Relaxed structures from a DFT study of W on Si's site at the perfect screw dislocation in Si (Fd-3m)

They can include metastable forms and reference structures, such as a clean host or a free molecule. Learned potentials proposed many of the starting structures, and made any amorphous part.

The defect in the dipole's cell (Si575W, charge -2, net moment 0.4 μB), relaxed in r2SCAN:
576
Lattice="20.3435 -18.8596 1.9249 19.8426 18.8596 -1.9245 0 0 15.3992" pbc="T T T"
Si 28.904 9.804 -0.924
Si 13.283 8.967 -0.708
Si 26.668 9.063 -0.706
Si 13.278 6.611 -0.635
Si 15.504 9.772 -0.566
Si 24.415 13.009 -0.566
Si 17.766 5.874 -0.468
Si 24.447 5.925 -0.511
Si 19.976 9.039 -0.497
Si 22.198 9.844 -0.528
Si 15.503 12.13 -0.546
Si 22.192 12.203 -0.486
Si 17.721 12.936 -0.462
Si 19.984 6.683 -0.448
Si 17.793 3.521 -0.323
Si 17.698 15.293 -0.342
Si 19.909 16.107 -0.306
Si 19.837 18.46 -0.065
Si 15.738 0.363 -0.027
Si 39.04 0.39 -0.011
Si 13.573 -0.457 0.053
Si 5.591 0.443 0.084
Si 31.804 3.418 0.222
Si 34.292 3.537 0.326
Si 24.667 -3.495 0.389
Si 13.511 -2.815 0.368
Si 28.891 0.549 0.359
Si 5.477 2.787 0.359
Si 26.893 -2.678 0.529
Si 7.711 3.508 0.608
Si 11.309 -6.021 0.736
Si 11.324 -3.702 0.655
Si 7.711 5.884 0.7
Si 29.149 -6.658 0.823
Si 9.927 6.655 1.041
Si 30.009 6.735 0.965
Si 9.927 9.021 0.956
Si 30.009 9.075 0.982
Si 9.06 -6.694 1.061
Si 31.362 -5.871 1.142
Si 31.358 -3.482 1.226
Si 27.761 6.03 1.236
Si 12.161 9.775 1.167
Si 12.205 2.675 1.348
Si 14.411 5.842 1.336
Si 25.55 9.851 1.259
Si 25.547 12.215 1.312
Si 14.368 12.956 1.339
Si 6.765 -2.666 1.386
Si 33.566 -2.697 1.426
Si 27.64 3.711 1.393
Si 16.634 6.642 1.431
Si 23.325 6.708 1.421
Si 16.629 8.998 1.372
Si 23.322 9.065 1.382
Si 18.849 9.806 1.425
Si 4.545 -3.487 1.502
Si 14.427 3.485 1.49
Si 21.105 5.904 1.486
Si 18.84 12.163 1.457
Si 21.059 12.969 1.459
Si 10.288 -0.55 1.61
Si 18.919 2.735 1.635
Si 25.492 2.792 1.581
Si 21.131 3.548 1.617
Si 21.029 15.323 1.591
Si 33.441 -0.305 1.686
Si 25.532 0.433 1.837
Si 23.36 -0.38 1.914
Si 2.187 0.417 1.899
Si 12.409 0.352 1.888
Si 18.995 0.385 1.902
Si 35.69 0.408 1.861
Si 16.787 -0.43 1.955
Si 6.675 -0.339 2.029
Si 19.124 -16.118 2.172
Si 21.344 -15.308 2.2
Si 21.293 -3.537 2.208
Si 16.841 -2.783 2.19
Si 35.53 2.755 2.179
Si 21.342 -12.953 2.336
Si 19.099 -6.693 2.344
Si 21.317 -5.89 2.35
Si 14.628 -3.587 2.299
Si 23.504 -2.722 2.251
Si 4.347 3.573 2.284
Si 16.901 -12.197 2.394
Si 23.561 -12.15 2.409
Si 16.886 -9.845 2.44
Si 23.566 -9.791 2.441
Si 19.105 -9.048 2.389
Si 14.638 -5.94 2.432
Si 14.687 -12.982 2.502
Si 25.795 -6.626 2.506
Si 10.159 -2.773 2.522
Si 31.058 3.696 2.546
Si 25.786 -8.983 2.573
Si 28.045 -3.487 2.565
Si 12.412 -9.077 2.652
Si 12.42 -6.732 2.651
Si 28.031 -5.856 2.69
Si 8.81 2.867 2.655
Si 8.71 0.561 2.933
Si 28.806 0.589 2.865
Si 31.115 6 2.856
Si 11.059 5.85 3.032
Si 28.885 9.858 2.959
Si 32.505 -6.728 3.067
Si 7.938 -5.869 3.053
Si 13.279 8.997 3.138
Si 7.949 -3.499 3.163
Si 30.251 -2.747 3.18
Si 28.89 2.906 3.164
Si 11.06 3.483 3.179
Si 13.285 6.635 3.216
Si 26.646 6.741 3.204
Si 26.655 9.094 3.179
Si 15.504 9.79 3.267
Si 22.195 9.838 3.32
Si 15.495 12.15 3.274
Si 24.412 12.999 3.275
Si 34.689 -3.529 3.359
Si 17.759 5.866 3.38
Si 24.428 5.941 3.355
Si 19.978 6.677 3.4
Si 19.974 9.034 3.35
Si 22.189 12.196 3.361
Si 17.716 12.948 3.381
Si 36.914 -2.761 3.508
Si 3.396 -2.719 3.48
Si 15.566 2.699 3.472
Si 17.784 3.511 3.523
Si 24.413 3.587 3.499
Si 17.689 15.307 3.499
Si 19.903 16.112 3.542
Si 22.218 2.77 3.58
Si 36.861 -0.405 3.738
Si 26.772 -0.325 3.732
Si 3.238 -0.378 3.813
Si 15.611 0.357 3.832
Si 22.298 0.419 3.825
Si 32.474 0.428 3.774
Si 39.071 0.396 3.811
Si 19.829 18.463 3.805
Si 13.386 -0.46 3.937
Si 20.108 -0.402 3.855
Si 5.404 0.435 3.898
Si 22.477 -16.093 4.095
Si 17.95 -15.333 4.101
Si 17.961 -3.565 4.13
Si 20.172 -2.752 4.104
Si 30.393 -0.539 4.129
Si 24.648 -3.485 4.238
Si 13.498 -2.802 4.219
Si 5.463 2.793 4.208
Si 34.488 3.511 4.225
Si 18.011 -12.98 4.289
Si 24.684 -12.933 4.335
Si 20.23 -12.179 4.274
Si 20.223 -9.821 4.314
Si 15.764 -6.715 4.346
Si 22.445 -6.657 4.3
Si 17.982 -5.918 4.263
Si 32.253 2.75 4.303
Si 15.764 -9.067 4.38
Si 22.446 -9.017 4.353
Si 24.667 -5.848 4.39
Si 26.866 -2.659 4.351
Si 13.532 -12.202 4.469
Si 26.908 -12.153 4.503
Si 13.544 -9.858 4.533
Si 26.911 -9.797 4.513
Si 11.263 -3.519 4.473
Si 7.65 3.68 4.493
Si 11.267 -5.892 4.576
Si 7.668 5.999 4.565
Si 29.149 -6.686 4.675
Si 29.14 -9.044 4.753
Si 29.992 6.734 4.821
Si 9.929 9.019 4.807
Si 30.007 9.077 4.842
Si 9.047 -6.646 4.937
Si 9.922 6.663 4.886
Si 31.4 -6.014 4.984
Si 31.412 -3.693 5.037
Si 12.162 9.765 5.041
Si 27.784 5.922 5.088
Si 25.528 9.883 5.121
Si 6.775 -2.699 5.209
Si 12.215 2.648 5.227
Si 27.774 3.549 5.175
Si 14.41 5.833 5.184
Si 16.628 9.001 5.21
Si 23.31 9.073 5.24
Si 25.529 12.234 5.174
Si 14.387 12.904 5.199
Si 4.552 -3.503 5.34
Si 33.591 -2.783 5.307
Si 14.437 3.47 5.346
Si 21.094 5.909 5.342
Si 16.634 6.641 5.278
Si 23.31 6.717 5.283
Si 18.851 9.808 5.272
Si 18.842 12.167 5.3
Si 21.064 12.973 5.307
Si 25.557 2.797 5.41
Si 21.037 15.331 5.434
Si 8.69 0.529 5.456
Si 18.899 2.737 5.491
Si 21.105 3.555 5.481
Si 33.653 -0.416 5.597
Si 6.568 -0.374 5.735
Si 18.975 0.385 5.731
Si 25.665 0.448 5.661
Si 35.824 0.373 5.729
Si 16.784 -0.433 5.761
Si 23.45 -0.371 5.76
Si 2.193 0.414 5.795
Si 12.307 0.324 5.885
Si 19.115 -16.114 5.989
Si 21.342 -15.314 6.032
Si 16.834 -2.782 6.032
Si 14.624 -3.59 6.146
Si 21.295 -3.53 6.063
Si 23.509 -2.715 6.108
Si 35.655 2.71 6.073
Si 4.34 3.568 6.135
Si 21.352 -12.959 6.185
Si 16.88 -12.204 6.237
Si 19.102 -9.049 6.241
Si 19.098 -6.693 6.198
Si 21.318 -5.887 6.202
Si 14.654 -12.995 6.345
Si 23.571 -12.159 6.26
Si 16.879 -9.848 6.289
Si 23.565 -9.803 6.29
Si 25.788 -6.659 6.35
Si 14.638 -5.942 6.276
Si 25.792 -9.022 6.417
Si 28.007 -3.509 6.382
Si 8.816 2.753 6.361
Si 31.114 3.495 6.409
Si 12.407 -9.069 6.48
Si 12.412 -6.716 6.457
Si 28.011 -5.875 6.529
Si 10.167 -2.881 6.52
Si 30.371 -0.578 6.632
Si 31.135 5.859 6.634
Si 10.269 -0.574 6.79
Si 28.888 9.835 6.82
Si 7.918 -5.854 6.929
Si 30.256 -2.889 6.882
Si 11.04 5.844 6.876
Si 32.509 -6.745 6.96
Si 11.026 3.477 7.003
Si 26.648 6.74 7.013
Si 13.284 8.962 6.989
Si 26.654 9.087 7.005
Si 7.917 -3.491 7.053
Si 28.908 2.785 7.085
Si 13.278 6.608 7.063
Si 15.508 9.761 7.12
Si 15.511 12.113 7.13
Si 24.413 13.012 7.143
Si 34.719 -3.606 7.215
Si 17.765 5.88 7.235
Si 24.436 5.934 7.198
Si 19.974 9.042 7.206
Si 22.197 9.847 7.18
Si 22.188 12.206 7.218
Si 17.723 12.932 7.234
Si 3.414 -2.721 7.323
Si 15.582 2.708 7.336
Si 24.444 3.579 7.33
Si 19.985 6.685 7.26
Si 36.923 -2.784 7.372
Si 22.235 2.77 7.417
Si 17.792 3.525 7.387
Si 17.703 15.289 7.353
Si 19.913 16.105 7.391
Si 32.413 0.319 7.494
Si 36.878 -0.433 7.637
Si 22.284 0.416 7.639
Si 19.839 18.456 7.64
Si 3.364 -0.377 7.675
Si 20.081 -0.404 7.689
Si 26.654 -0.375 7.686
Si 15.741 0.366 7.677
Si 39.063 0.387 7.683
Si 13.576 -0.454 7.757
Si 5.591 0.436 7.784
Si 22.466 -16.092 7.947
Si 28.768 0.547 7.923
Si 18.023 -15.336 7.966
Si 17.95 -3.565 7.979
Si 20.162 -2.754 7.953
Si 18.008 -12.983 8.131
Si 20.227 -12.181 8.117
Si 22.439 -6.667 8.149
Si 17.971 -5.921 8.114
Si 24.644 -3.51 8.086
Si 13.513 -2.811 8.072
Si 5.471 2.781 8.057
Si 34.518 3.466 8.067
Si 24.685 -12.937 8.196
Si 20.223 -9.826 8.162
Si 15.754 -9.081 8.232
Si 22.443 -9.023 8.2
Si 15.752 -6.724 8.197
Si 24.661 -5.869 8.234
Si 26.862 -2.703 8.215
Si 32.305 2.636 8.177
Si 13.523 -12.224 8.318
Si 7.706 3.503 8.307
Si 26.901 -12.138 8.402
Si 13.525 -9.86 8.377
Si 26.905 -9.789 8.39
Si 11.309 -6.014 8.446
Si 11.326 -3.696 8.361
Si 7.707 5.877 8.401
Si 29.141 -6.687 8.517
Si 29.141 -9.047 8.604
Si 9.923 6.647 8.742
Si 30.035 6.64 8.653
Si 9.923 9.009 8.658
Si 30.033 9.006 8.682
Si 9.055 -6.671 8.789
Si 31.366 -5.94 8.837
Si 31.368 -3.579 8.892
Si 27.772 6.002 8.915
Si 12.159 9.752 8.873
Si 12.202 2.676 9.05
Si 27.764 3.684 8.981
Si 14.408 5.844 9.039
Si 25.553 9.854 8.978
Si 25.547 12.217 9.023
Si 14.392 12.873 9.042
Si 33.602 -2.857 9.136
Si 6.765 -2.672 9.098
Si 16.631 6.646 9.134
Si 23.336 6.709 9.139
Si 16.625 9.002 9.074
Si 23.324 9.067 9.093
Si 18.846 9.807 9.128
Si 4.541 -3.486 9.206
Si 25.577 2.795 9.25
Si 14.423 3.487 9.194
Si 21.114 5.905 9.197
Si 18.837 12.162 9.16
Si 21.055 12.97 9.163
Si 10.287 -0.548 9.314
Si 18.925 2.737 9.347
Si 21.142 3.548 9.337
Si 21.025 15.324 9.294
Si 33.524 -0.531 9.384
Si 25.503 0.434 9.534
Si 23.339 -0.382 9.615
Si 35.715 0.348 9.562
Si 2.188 0.414 9.602
Si 12.409 0.354 9.591
Si 18.997 0.386 9.612
Si 16.788 -0.431 9.661
Si 6.672 -0.343 9.736
Si 19.144 -16.122 9.863
Si 21.355 -15.31 9.894
Si 21.286 -3.543 9.91
Si 16.84 -2.785 9.893
Si 35.645 2.691 9.941
Si 21.339 -12.956 10.036
Si 19.093 -6.704 10.045
Si 14.628 -3.592 10.002
Si 23.497 -2.725 9.95
Si 4.345 3.57 9.985
Si 16.878 -12.224 10.085
Si 23.559 -12.156 10.109
Si 16.876 -9.866 10.138
Si 23.561 -9.799 10.141
Si 19.097 -9.06 10.089
Si 14.637 -5.948 10.135
Si 21.311 -5.897 10.051
Si 14.655 -13.031 10.186
Si 25.784 -6.644 10.203
Si 28.023 -3.525 10.243
Si 10.157 -2.772 10.227
Si 25.78 -8.997 10.272
Si 31.213 3.401 10.279
Si 12.417 -9.096 10.357
Si 12.422 -6.746 10.354
Si 28.018 -5.886 10.381
Si 28.787 0.553 10.406
Si 8.805 2.867 10.355
Si 31.182 5.77 10.497
Si 8.707 0.562 10.636
Si 11.056 5.849 10.735
Si 28.932 9.762 10.688
Si 32.508 -6.759 10.775
Si 7.944 -5.88 10.784
Si 30.244 -2.845 10.81
Si 28.959 2.839 10.792
Si 7.951 -3.504 10.88
Si 11.055 3.483 10.881
Si 13.281 6.634 10.922
Si 26.699 6.711 10.91
Si 13.276 8.996 10.85
Si 26.679 9.066 10.879
Si 15.504 9.778 10.983
Si 22.193 9.839 11.024
Si 15.499 12.133 11.002
Si 24.409 12.999 10.981
Si 34.737 -3.646 11.053
Si 17.757 5.869 11.083
Si 24.469 5.929 11.061
Si 19.978 6.677 11.103
Si 19.971 9.034 11.053
Si 22.187 12.197 11.064
Si 17.716 12.939 11.09
Si 36.926 -2.789 11.216
Si 3.393 -2.719 11.185
Si 15.563 2.698 11.174
Si 17.78 3.512 11.227
Si 24.5 3.576 11.194
Si 17.691 15.296 11.212
Si 22.276 2.768 11.283
Si 19.901 16.109 11.25
Si 26.783 -0.344 11.391
Si 32.536 0.234 11.387
Si 3.235 -0.378 11.519
Si 36.858 -0.433 11.46
Si 15.609 0.355 11.534
Si 22.313 0.416 11.54
Si 39.066 0.383 11.522
Si 19.821 18.46 11.516
Si 30.379 -0.617 11.598
Si 13.384 -0.464 11.638
Si 20.118 -0.402 11.564
Si 5.401 0.437 11.603
Si 22.475 -16.097 11.799
Si 18.017 -15.354 11.824
Si 17.962 -3.572 11.832
Si 20.174 -2.755 11.808
Si 24.65 -3.49 11.932
Si 13.496 -2.809 11.92
Si 5.46 2.795 11.911
Si 34.481 3.431 11.923
Si 17.997 -12.997 11.989
Si 24.681 -12.936 12.036
Si 20.218 -12.186 11.973
Si 20.219 -9.828 12.015
Si 15.76 -6.735 12.047
Si 22.442 -6.662 11.999
Si 17.978 -5.928 11.965
Si 26.871 -2.668 12.033
Si 15.758 -9.093 12.081
Si 22.442 -9.021 12.052
Si 24.666 -5.853 12.087
Si 32.312 2.477 12.11
Si 13.542 -12.263 12.17
Si 26.905 -12.157 12.204
Si 13.542 -9.906 12.231
Si 26.906 -9.803 12.213
Si 11.262 -3.531 12.172
Si 7.648 3.682 12.195
Si 11.27 -5.907 12.277
Si 7.668 6.001 12.267
Si 29.14 -6.696 12.373
Si 29.135 -9.052 12.454
Si 9.927 9.024 12.511
Si 9.07 -6.71 12.648
Si 30.136 6.468 12.6
Si 9.921 6.666 12.588
Si 30.07 8.895 12.56
Si 31.391 -6.035 12.685
Si 31.409 -3.717 12.713
Si 27.852 5.875 12.791
Si 12.156 9.778 12.75
Si 25.54 9.866 12.814
Si 6.772 -2.695 12.912
Si 12.212 2.646 12.925
Si 27.91 3.509 12.865
Si 14.408 5.831 12.886
Si 16.627 9 12.925
Si 23.318 9.066 12.935
Si 25.536 12.221 12.869
Si 14.382 12.907 12.927
Si 4.55 -3.503 13.044
Si 33.628 -2.925 12.978
Si 14.432 3.469 13.045
Si 21.104 5.906 13.037
Si 16.631 6.641 12.984
Si 23.324 6.708 12.975
Si 18.849 9.807 12.976
Si 18.842 12.164 13.007
Si 21.062 12.973 13.01
Si 25.656 2.776 13.119
Si 21.036 15.33 13.139
Si 33.65 -0.608 13.244
Si 8.689 0.53 13.157
Si 18.911 2.734 13.183
Si 21.123 3.55 13.168
Si 6.567 -0.371 13.438
Si 35.774 0.35 13.436
Si 18.977 0.382 13.433
Si 25.738 0.434 13.365
Si 16.785 -0.437 13.46
Si 23.497 -0.371 13.465
Si 2.187 0.415 13.501
Si 12.304 0.322 13.583
Si 19.131 -16.127 13.726
Si 21.35 -15.319 13.749
Si 16.832 -2.788 13.732
Si 14.622 -3.602 13.844
Si 21.304 -3.53 13.763
Si 23.524 -2.715 13.808
Si 35.591 2.701 13.816
Si 4.343 3.574 13.841
Si 21.346 -12.962 13.885
Si 16.86 -12.235 13.943
Si 19.095 -9.059 13.941
Si 19.098 -6.7 13.899
Si 21.319 -5.889 13.902
Si 23.568 -12.157 13.959
Si 16.872 -9.871 13.992
Si 23.567 -9.799 13.99
Si 25.793 -6.648 14.049
Si 14.635 -5.957 13.975
Si 14.639 -13.056 14.062
Si 25.795 -9.014 14.117
Si 28.014 -3.485 14.078
Si 30.215 -0.586 14.08
W 30.784 1.794 14.072
Si 8.816 2.754 14.061
Si 12.412 -9.102 14.175
Si 12.409 -6.742 14.153
Si 28.02 -5.858 14.229
Si 10.167 -2.884 14.216
Si 10.268 -0.578 14.486
Si 7.924 -5.868 14.613
Si 30.28 -2.861 14.561
Si 31.257 5.68 14.586
Si 11.041 5.845 14.577
Si 32.501 -6.726 14.674
Si 7.919 -3.501 14.744
Si 11.027 3.477 14.702
Si 26.667 6.711 14.699
Si 34.709 -3.599 14.953
Si 3.412 -2.719 15.025
Si 32.455 0.385 15.014
Si 15.581 2.704 15.029
Si 28.811 2.833 14.985
Si 24.465 3.57 15.007
Si 36.915 -2.783 15.08
Si 22.249 2.765 15.102
Si 36.847 -0.431 15.342
Si 22.306 0.413 15.334
Si 3.366 -0.375 15.376
Si 20.095 -0.404 15.385
Si 26.752 -0.342 15.406
Si 22.471 -16.091 15.66
Si 17.981 -15.356 15.686
Si 17.954 -3.563 15.677
Si 20.167 -2.753 15.651
Si 18 -12.997 15.836
Si 20.22 -12.187 15.817
Si 22.446 -6.662 15.849
Si 17.974 -5.918 15.812
Si 24.686 -12.93 15.895
Si 20.221 -9.828 15.862
Si 15.757 -9.079 15.933
Si 22.444 -9.02 15.899
Si 15.755 -6.723 15.896
Si 24.671 -5.857 15.935
Si 13.54 -12.214 16.04
Si 26.904 -12.128 16.102
Si 13.53 -9.857 16.079
Si 26.911 -9.776 16.091
Si 29.147 -9.025 16.305
